SiO$_2$(101) (α-cristobalite, 4.9 single silanols/nm²), band of the B-O stretch of O bonded to B and Si (mixed with the B-O stretch of O bonded to B and Hf; one mode per cell) at the reacting site after the step B-O-H* + HfCl4 → B-O-HfCl3* + HCl (earlier: BCl3 binds at O-H and loses Cl as HCl, then H2O replaces the grafted group's Cl with OH, releasing HCl (twice)), cell covering 1.6 square nanometres | r2SCAN+rVV10 (remark: such values missed their lab check in r2SCAN+rVV10; the product may have lower forms) | vibrational frequency in the harmonic approximation 1466 cm^-1 | harmonic vibrational frequency upon H-to-D isotopic substitution 1462 cm^-1